crystalline GaAlAs2 (P-4m2) with 6.8×10²⁰ cm⁻³ of Mg impurities at 6.25% Ga-site occupancy, long-range-ordered alloy, regularly spaced neutral dopants, constrained to the pristine r2SCAN cell, no SO coupling
functional: LAK on r²SCAN geometries
remark: the same calculation in HSE06 missed its lab check
calculated bandgap shift of the undoped host with the same number of holes and a uniform compensating background: 0.009 eV
absorption-edge upshift ΔE (undoped host + jellium, same hole concentration p): 0.226 eV
hole effective mass from the plasma frequency (undoped host in jellium, same p): 0.500 m_0
unscreened plasma frequency ħω_p (undoped host, same hole density, compensating jellium): 1.37 eV

zincblende BN, Be_B-Mg_B complex, charge -1, spin 1/2, about Cs symmetry, nucleus: N with 4 B at 1.54 to 1.57 Å, 2.31 Å from the atom with the most spin, mean of 2 alike
functional: HSE06
net p-electron spin within the atom's projector augmented-wave sphere: 0.046 electrons

GaN(0001) with 75 % Cl coverage relative to top-layer Ga, ligand transfer Cl* + HCOOH → HCOO* + HCl, which hands HCOO to a top Ga atom (originally bonded to 3 N and 2 Cl), surface area of 1.05 nm² per cell
functional: transition-state theory on ωB97M-V//r²SCAN+rVV10
remark: r2SCAN+rVV10 missed its lab check on barriers; a higher saddle may lie on the way; the polar slab has an unscreened field
lg(r/s⁻¹) per free surface site at 150 °C, starting from the gas at a pressure of 1 Torr: -5.8
lg(r/s⁻¹) per free surface site at 250 °C, starting from the gas at a pressure of 1 Torr: -4.6
lg(r/s⁻¹) per free surface site at 350 °C, starting from the gas at a pressure of 1 Torr: -3.8
log10 of the unimolecular rate constant in s⁻¹ at 150 °C, adsorbed state to transition state: -2.0
log10 of the unimolecular rate constant in s⁻¹ at 250 °C, adsorbed state to transition state: 0.9
log10 of the unimolecular rate constant in s⁻¹ at 350 °C, adsorbed state to transition state: 2.9

zircon-type HfSiO4, B_Si-F_O complex, charge -1, spin 1/2, about Cs symmetry, nucleus: O with 1 B at 1.46 Å and 2 Hf at 2.09 to 2.21 Å, 1.46 Å from the atom with the most spin, mean of 2 alike
functional: r²SCAN on HSE06 geometries
remark: this charge is never the stable one; in a test radical the isotropic part was over 25% off the all-electron value
a_iso(¹⁷O): -32.1 MHz
anisotropic part b of the ¹⁷O hyperfine interaction (A∥ = a_iso + 2b): -5.07 MHz

α-cristobalite SiO2(101) surface with 4.9 single silanol groups per nm², N atom (in Cl3H2NW; bonded to 2 H and W) of the adsorbed product of the step O-WCl4* + NH3 → O-WCl3(NH2)* + HCl (earlier: WCl5 binds at O-H and loses Cl as HCl), adsorbate coverage of 0.61 per nm²
functional: r²SCAN on r²SCAN+rVV10 geometries
remark: the product may have lower forms
ground-state QTAIM charge of N: -1.21 e
atoms-in-molecules (AIM) charge on N with the core vacancy present and its charge counted: -1.24 e
adsorbate's uptake of Bader electrons in response to core ionisation (overstates the charge transfer): 0.20

Mg_3 on NH-terminated TiN(111), NH filling every site of the next N layer, most stable structure that is 3D or stands on the surface
functional: r²SCAN+rVV10
remark: an idealized termination
smallest Mg-Mg separation within the cluster: 3.13 Å
minimum distance to surface N atoms: 2.09 Å
net atomic charge summed over the cluster, Bader method: 2.21 e
sum of the Hirshfeld spin moments of the cluster atoms: 0.0 Bohr magnetons
adhesion energy relative to the free cluster frozen in its supported geometry (positive = bound): 4.11 eV

Nb3Al in Pm-3n, free-standing 1.01 nm thick (110) film, 11 atomic layers, both faces Nb-terminated and cut 0.92 Å above the next Al layer, 300 K, current along [1-10]
functional: RPBE on rescaled r²SCAN geometries
remark: not checked against measurements; functionals differ widely on its moments
ballistic conductance per unit width for a Fermi level shift of -0.2 eV: 9.42 G₀/nm
ballistic conductance per unit width for a Fermi level shift of -0.1 eV: 9.00 G₀/nm
ballistic conductance per unit width for a Fermi level shift of +0.1 eV: 6.51 G₀/nm
ballistic conductance per unit width for a Fermi level shift of +0.2 eV: 4.31 G₀/nm

fluorinated (-111) surface of monoclinic HfO2 with 18.3 F atoms per nm², C atom (bonded to 2 H, N and C; C-N 1.48 Å, C-C 1.52 Å) of intact adsorbed Hf(NEtMe)4, adsorbate coverage of 0.76 per nm²
functional: r²SCAN ΔSCF on r²SCAN+rVV10 geometries
remark: its lab check passed, but had no case like this; the surface is metastable, as it has a lower form; a bond of the surface opens
C 1s core ionization energy (relative to the vacuum level of the surface with no adsorbate, calibrated using one experimental peak): 292.42 eV

amorphous phase of In-Ga-Zn-O with 4:2:3 cation stoichiometry, O atom (bonded to 1 In, 1 Ga and 1 Zn; 3.34 Å from the defect) at an O vacancy (charge +2; the missing O was bonded to 2 In, 1 Ga and 1 Zn; nearest metals In at 2.1 Å, Zn at 2.3 Å, Ga at 2.5 Å, In at 2.7 Å and In at 3.4 Å)
functional: LAK on r²SCAN geometries
remark: such values missed their lab check; a learned potential made the glass; the sign means little, as η is near 1
¹⁷O quadrupolar coupling constant C_Q: -4.97 MHz

NH2/NH-terminated β-Si3N4(0001) (6.0 NH2/nm², 6.0 NH/nm²), etch step (*N)SiF3 + HF(g) + MeOH(g) → *NH + CH3OH(g) + SiF4(g) (HF breaking the last Si-N back bond, with MeOH as the proton's relay; once the site has reacted with 2 HF; the site also has a dative bond), simulation cell of 1.50 nm²
functional: HSE06-D3(BJ)//r²SCAN+rVV10
remark: the reference surface relaxed to a lower form
calculated initial thin-slab band gap including surface states: 4.60 eV
E_HOMO (slab, before reaction, vs. vacuum): -5.58 eV
E_LUMO (slab, before reaction, vs. vacuum): -0.98 eV
calculated post-step slab gap (thin slab, incl. surface states, free of gaseous products): 4.17 eV
highest occupied energy level of the slab relative to vacuum after the reaction step and removal of any gaseous product: -4.90 eV
lowest unoccupied energy level of the slab relative to vacuum after the reaction step and removal of any gaseous product: -0.73 eV

reaction WCl5(g) + 5/4 N2H4(g) → W(s) + 5/4 N2(g) + 5 HCl(g)
functional: optB88-vdW//rev-vdW-DF2
remark: this method missed its lab check, putting depositions too far uphill
ΔE_el for the reaction: 0.65 eV
Gibbs reaction energy at 200 °C, all gases at 1 bar each: -2.44 eV
Gibbs reaction energy at 300 °C, all gases at 1 bar each: -2.95 eV
Gibbs reaction energy at 400 °C, all gases at 1 bar each: -3.48 eV

aqueous cleavage of the Sn-O bond of Sn(OH)3-OZn(OH)(H2O)2 (a cluster model of an oxide of In, Ga, Zn or Sn, such as IGZO or ITO) by HF with H3O⁺, with 3 extra waters treated explicitly, 1 mol L⁻¹ preassembled etchant, metal first coordinates the incoming group
functional: ωB97M-V/SMD//B3LYP-D4
remark: this method missed its lab check; includes the metal's uptake of water; the metal may hold too few waters; forms with a further bridge, which can be much lower, were left out
ΔE_el(separated reactants → reactant complex): -239.9 kJ mol⁻¹

amorphous In-Ga oxide (In:Ga = 1:5), H atom (neighbours In at 1.89 Å (which has 4 O), In at 2.01 Å (5 O); nearest O at 2.40 and 2.51 Å) at an O vacancy holding one H (charge -1; as H on metal; the missing O was bonded to 1 In and 2 Ga; nearest metals Ga at 1.6 Å, In at 1.7 Å, Ga at 2.2 Å, Ga at 3.3 Å and In at 3.4 Å)
functional: r2SCAN
remark: such values missed their lab check, which had only other elements; a learned potential made the glass; metals trap two of the electrons, and in HSE06 such forms are almost never as stable as charge +1; includes a lasting rearrangement of the glass
²H QCC (C_Q): 0.036 MHz
electric field gradient asymmetry parameter: 0.80

NaCl-type GaN with 25% Mg and 25% Sn substitution on the cation sublattice, unstressed, disorder represented by a single Ga24Mg12Sn12N48 quasirandom cell
functional: r2SCAN
remark: the same calculation in HSE06 missed its lab check
calculated E_g (counting any defect levels): 1.8 eV

rocksalt MgO, Al_Mg-B_Mg complex, charge +1, spin 1/2, about Cs symmetry, nucleus: Mg with 6 O at 2.04 to 2.12 Å and 1 B at 2.53 Å, 2.53 Å from the atom with the most spin
functional: PBEsol on HSE06 geometries
remark: the isotropic part lacks core polarization
A_iso(²⁵Mg): -6.97 MHz
anisotropic ²⁵Mg hyperfine coupling constant b (A∥ = a + 2b): -0.13 MHz

amorphous In-Ga mixed oxide with a molar In-to-Ga ratio of 1:1, O atom (bonded to 3 In and 1 Ga at 1.87 to 2.31 Å), undefected host, quenched structure no. 8
functional: LAK on r²SCAN geometries
remark: such values missed their lab check; a learned potential made the glass
¹⁷O quadrupolar coupling constant C_Q: -3.17 MHz

bixbyite In2O3 in Ia-3, no. 206, point defect P_i, defects of charge +5 at 1 × 10²⁰ cm⁻³, no scattering by free electrons or holes
functional: r²SCAN + T-matrix and Boltzmann transport
remark: this method missed its lab check on dopants that give free carriers; the defect's scattering is probably a little low; rough, as an atom is too loosely held to be harmonic
κ_L at 200 K: 6.73 W m-1 K-1
κ_L at 400 K: 4.61 W m-1 K-1
κ_L at 600 K: 3.71 W m-1 K-1

crystalline BP (F-43m) containing 6.25 S_P impurities per hundred P sites (2.7×10²¹ cm⁻³), periodic charge-neutral doping, pristine r2SCAN lattice constants, SOC not included
functional: r2SCAN
remark: the same calculation in HSE06 missed its lab check
optical effective mass of the undoped host in the rigid-band approximation at the same electron concentration: 0.443 m_0
bare plasma energy for the same number of electrons in the rigid bands of the undoped host: 2.89 eV

diamond-cubic Ge in Fd-3m, no. 227, point defect Cu_Ge, at the measured lattice, charge 0, spin 1/2, about Cs symmetry, nucleus: Ge with 1 Cu at 2.36 Å and 3 Ge at 2.43 to 2.48 Å, 2.36 Å from the atom with the most spin, mean of 2 alike
functional: PBEsol on HSE06 geometries
remark: probably depends on the cell's size; sensitive to the k-mesh
spin-up minus spin-down electron count in the atom's Voronoi cell: 0.079 electrons

hexagonal La2O3 in P-3m1, Cr on La's site, charge -1, spin 2, about C1 symmetry, nucleus: La with 7 O at 2.34 to 2.96 Å, 3.98 Å from the atom with the most spin
functional: DD-PBE0 on HSE06 geometries
spin-up minus spin-down electron count in the atom's Voronoi cell: 0.003 electrons

reaction Ir(CH2CHCH2)3(g) + 21/2 chd(g) → Ir(s) + 21/2 C6H6(g) + 9 CH4(g), chd: 1,3-cyclohexadiene
functional: CCSD(T) with measured sublimation enthalpies
heat of reaction at 298 K (ΔH): -11.75 eV

Si3H8* dissociating to SiH3SiH2SiH2* + H* on Co/Si-terminated CoSi(100) at 0.6 iPr-dad/nm², 1.56 nm² cell, iPr-dad: 1,4-diisopropyl-1,4-diazabutadiene
functional: harmonic transition-state theory on r²SCAN+rVV10//rev-vdW-DF2
remark: the same calculation in rev-vdW-DF2 missed its lab check on clean surfaces' barriers; an adsorbed state may be short-lived; the slab's lower magnetic state isn't used
log10 of the reverse rate constant in s⁻¹ at 300 °C, per site at unit coverages: 3.7

Sn at the coincidence interface of Rh(111) with β-Si3N4(0001), one solute atom per 1.56 nm², matched at 25:3 surface cells, rotated by 30°, Si3N4 strained by 2% and 2%
functional: r2SCAN
remark: not checked against measurements; an idealized interface, with no sites tried inside the Si3N4
solute segregation energy to the lowest-energy site from a substitutional site in bulk Rh (negative if bound): -0.56 eV

reaction AlH2(acac)* → AlH(acac)* + H* on Al-terminated Ni2Al3(10-11), acac: acetylacetonate
functional: harmonic transition-state theory on rev-vdW-DF2
remark: this method missed its lab check on barriers; a bond is so stretched that an adsorbate may be little more than its pieces
lg(k_fwd/s⁻¹) at 200 °C: 9.2
lg(k_fwd/s⁻¹) at 300 °C: 9.9
lg(k_fwd/s⁻¹) at 400 °C: 10.4